r²SCAN ΔSCF on r²SCAN+rVV10 geometries gives a surface Ru atom (bonded to 9 Ru, and to S of the adsorbate; 0.1 Å above the adsorbate-free surface's top heavy atom; one of 2 alike) beside intact adsorbed H2S on bare Ru(0001) slab (θ = 0.99 nm⁻²) (remark: at best metastable, as a reacted form is lower) a Ru 3d5/2 core-level binding energy relative to E$_F$ (calibrated against one experimental peak) of 279.74 eV, a ΔE$_B$(Ru 3d5/2) relative to the substrate line of -0.26 eV, an initial-state contribution to the Ru 3d5/2 core-level shift relative to the substrate peak of -0.25 eV and a screening component of the substrate-referenced ruthenium 3d5/2 binding-energy shift of -0.01 eV.

r²SCAN ΔSCF on r²SCAN+rVV10 geometries gives a surface Ru atom (bonded to H, 6 Al and 4 Ru; 0.1 Å above the adsorbate-free surface's top heavy atom; one of 2 alike) beside intact adsorbed SiMe3(NHSiMe3) on clean (110) surface of RuAl (θ = 1.00 nm⁻²) (remark: its lab check passed, but had no case like this; its calibration, in a metal, may not carry over; at best metastable, as a reacted form is lower) a Ru 3d5/2 core-level binding energy relative to E$_F$ (calibrated against one experimental peak) of 278.61 eV.